With MACE-MPA-0 (machine-learned potential), we obtain for a neutral P self-interstitial (P_i) in monoclinic In3 N2 P1 (Cc) (pure-element reservoirs, 36-atom supercell) an E_f of 2.14 eV. Calculations on the neutral Se vacancy (Vac_Se) (site 5 of 8) in trigonal Mo2 Se8 V1 W1 (P3m1) (pure-element reservoirs, 36-atom supercell) with HSE (remark: doubtful: it includes the strain energy of another functional's geometry) yield an E_f of 3.14 eV. Calculations on a neutral Te vacancy (site 3 of 3) in Ti2Mo2S5Te3 (P3m1) (36-atom cell, from the pure elements) with HSE (remark: doubtful: it includes the strain energy of another functional's geometry) yield an E_f of 2.50 eV. With r²SCAN, we obtain for the neutral B interstitial (B_i) in tetragonal Ni2 Ru1 Sc5 (I4/mcm) (pure-element reservoirs, 32-atom supercell) an E_f of -0.06 eV. Calculations on the neutral Al vacancy (VAl) in cubic Al1 Ti7 (Fm-3m) (32-atom simulation cell, Al-rich chemical potentials) with r²SCAN yield an E_f of 3.68 eV. Calculations on the neutral P vacancy (VP) (site 2 of 4) in rhombohedral Bi1 Cu4 P10 (R3m) (pure-element reservoirs, 30-atom supercell) with HSE (remark: doubtful: it includes the strain energy of another functional's geometry) yield an E_f of 2.16 eV. With HSE, we obtain for the neutral vanadium vacancy (Vac_V) in tetragonal Nb1 O5 V1 (P4/nmm) (pure-element reservoirs, 28-atom supercell) (remark: doubtful: it includes the strain energy of another functional's geometry) an E_f of 17.12 eV. Calculations on the neutral C interstitial (C_i) in hexagonal Hf1 N6 Nb3 Ta2 (P-6m2) (pure-element reservoirs, 48-atom supercell) with r²SCAN yield an E_f of 5.12 eV.